DFT results

Within TASK, a Si dangling bond (backed by two C and one N) with an added S near the nitrided SiO₂/4H-SiC(11-20) interface (d = 0.7 Å into 4H-SiC from interface 2) (remark: one site in one model; shallow levels aren't counted; a lower structure may be missing) is found to have a q(E_F = E_VBM), 4H-SiC of 0.00 e and a most stable charge state when E_F lies at the CBM of 4H-SiC of -1 e.
Within HSE06 + a hydrogenic model with r²SCAN's band mass, Al on Mg's site in MgZn7Se8 (F-43m) (an ordered alloy) (remark: the host's gap may be too narrow; this method missed its lab check) is found to have a charge-state transition level (0/+) referenced to the VBM of 2.47 eV and a donor ionization energy (0/+) of 0.02 eV.
Ge on the In site in bixbyite indium oxide (Ia-3) (+1 charge state, on the S₆ indium site) was studied in HSE06 (partly with r²SCAN force constants) + T-matrix (remark: not checked against measurements; the defect's scattering is probably a little low; a charged defect's resonance can depend on the cell's size), where its lowest-lying phonon scattering resonance frequency, phase-shift derived, sharp or broad equals 4.0 THz.
Within r²SCAN+rVV10, the band of the bend of CH bonded to two C and Ru (mixed with the skeletal bend at CH bonded to two C and Ru; the 6th highest in wavenumber of 6 such; 5 modes per cell) at the reacting site before the step O-Ru(C5H5)(CO)2* + H2O → O-Ru(OH)(CO)2* + CpH (earlier: RuCpEt(CO)2 binds at O-H and loses Et as C2H6) on hydroxylated α-cristobalite SiO₂(101) (single silanols, 4.9 OH/nm²) (1.6 nm² supercell) (remark: such values missed their lab check in r2SCAN+rVV10) is found to have an intensity-weighted mean harmonic frequency of 840 cm^-1 and a harmonic frequency with H replaced by D of 660 cm^-1.
H interstitial near the interface between HfO₂ and Ga-terminated GaAs(001) (0.1 Å into the amorphous HfO2 from interface 2, the lower cation-terminated (001) face of GaAs against HfO2, bonded to 1 O at charge +1, bonded to 1 Ga + 1 Hf at charge -1) was studied in HSE06 (remark: one site in one model; the H stays a proton, with its electrons on the stack's own atoms; this method missed its lab check), where its effective correlation energy U_eff at charge state 0 equals -0.93 eV.
Within RPBE at r²SCAN's lattice, interstitial Mg in diamond cubic Si (Fd-3m) (charge +1, Td symmetry) (remark: may depend on the cell's size and k-points) is found to have a mean separation of the defect's magnesium atom from 4 neighbouring silicon atoms of 2.512 Å.
Within r²SCAN+rVV10, a shorted capacitor of polar (Pca21) HfO2 (001) between Mo(110) electrodes (8 cation planes thick, bcc Mo strained to fit the film, abrupt single-domain model, polarization counted from cubic fluorite, with 1/2 H added for each outermost cation at its top interface, polarized toward the top interface, planes counted from the interface that the polarization points away from) (remark: not checked against measurements) is found to have a layer-resolved density of states at E_F for cation layer 7 of 0.0071 per eV per cation and a layer-resolved density of states at E_F for cation layer 8 of 0.17 per eV per cation.
Within HISS + one-dimensional multiphonon theory with HSE06 coupling, Ga on Ge's site next to Ga on Ge's site in diamond-cubic Ge (Fd-3m) (net spin 1 μB at charge -1 and 0 μB at charge -2) (remark: the pair isn't bound at some charges; from an extrapolated curve; other routes probably dominate; near or past the s-wave limit, so it only shows fast capture; such values missed their lab check badly, and real capture can be far faster) is found to have a direct NMP hole capture cross section, 300 K, charge state -2 of 1.2e-13 cm².
Within harmonic transition-state theory on RPBE//rev-vdW-DF2, the reaction SiClN(C(CH3)(NCH(CH3)2))(CH(CH3)2)* → SiN(C(CH3)(NCH(CH3)2))(CH(CH3)2)* + Cl* on Co/Si-terminated CoSi2(110) (remark: an earlier saddle may be higher; no saddle was found on the path) is found to have a log10 of the forward rate constant in s⁻¹ at 200 °C of 11.0, a log10 of the forward rate constant in s⁻¹ at 300 °C of 11.6, a log10 of the forward rate constant in s⁻¹ at 400 °C of 12.0 and a log10 of the reverse rate coefficient in s⁻¹ per surface site at 300 °C, for unit coverages of the reacting species of 2.7.
Within r2SCAN, a pair made of S on the O site and Zn on the Ga site in monoclinic gallium oxide (charge -1, on the O site with 3 Ga at 1.84 to 1.94 Å and the Ga site with 4 O at 1.84 to 1.87 Å, atom: S with 1 Zn at 2.21 Å, 2 Ga at 2.25 Å and 4 O at 2.85 to 2.86 Å, part of the defect) is found to have a ground-state partial charge on sulfur from Bader analysis of -0.98 e.
An ordered monolayer of the thiol C12H26S (R-SH → RS* + ½ H2, R = dodecyl) on clean ZrN(100) (1-molecule cell, 4.77 molecules/nm²) was studied in optB88-vdW on rev-vdW-DF2 geometries (remark: not checked against measurements), where its energy of reaction per attached molecule starting from the unfunctionalised substrate and the gas (negative if downhill) equals -3.28 eV.
Within rev-vdW-DF2, SiI₃ on Ni-terminated δ-Ni₂Si(100) (b < a < c setting) with 13.4 Si nm⁻² preadsorbed (1.05 nm² surface supercell) (remark: the surface itself rearranges) is found to have a minimum Si(ads)-Si(surf) bond distance of 2.35 Å and a max. I-Si bond length (adsorbate) of 2.52 Å.
Within r2SCAN, an O atom (bonded to 2 In and 1 Zn; 2.53 Å from the defect) at interstitial H (charge +1; as a hydroxyl; nearest metals Zn at 2.4 Å, Ga at 2.4 Å, In at 2.6 Å, In at 2.6 Å and In at 2.7 Å) in amorphous In-Ga-Zn oxide (In:Ga:Zn = 1:2:1) (remark: such values missed their lab check; a learned potential made the glass) is found to have an electric quadrupole coupling constant C_Q of the O-17 nucleus of 4.64 MHz and a η_Q of 0.27.
HCl dissociation (HCl* → Cl* + H*) on Al₃Ta(110), Al terminated, at a Cl precoverage of 8.6 per nm² (1.4 nm² surface supercell) was studied in rev-vdW-DF2 (remark: this method missed its lab check on clean surfaces' barriers; the layer has a lower arrangement that the search missed; the surface itself rearranges; may include a further rebuilding of the surface), where its transition-state energy referenced to the vapour-phase reactant equals 0.46 eV and its E_TS(covered) − E_TS(clean), both relative to the gas phase equals 0.59 eV.
Within r²SCAN on r²SCAN+rVV10 geometries, a C atom (bonded to H, N and C; one of 2 alike) of intact adsorbed pyridine on F- and NH-terminated amorphous Si₃N₄ (4.3 and 4.3 per nm², respectively) (surface coverage 0.86 nm⁻²) (remark: one small patch, and a learned potential made the glass; the surface is metastable, as it has a lower form; less sure, as electrons probably drifted into a level that the hole pulls down) is found to have a QTAIM charge of C in the presence of the core hole, including the hole's charge of -0.71 e and an adsorbate Bader electron gain in the core-hole state (overstates charge transfer) of 0.17.
A pair made of O on the N site and O on the N site in hexagonal boron nitride (at the measured lattice, charge -1, spin 1/2, about C1 symmetry, nucleus: B with 3 N at 1.44 to 1.48 Å, 3.47 Å from the atom with the most spin) was studied in HSE06, where its ¹¹B nuclear quadrupole coupling eQV_zz/h equals 3.43 MHz, its quadrupolar asymmetry parameter η_Q equals 0.15, its net unpaired spin inside the atomic Voronoi polyhedron equals 0.033 electrons, its spin-up minus spin-down s occupation in the atom's PAW sphere equals 0.002 electrons and its integrated p spin density inside the atomic PAW sphere equals 0.019 electrons.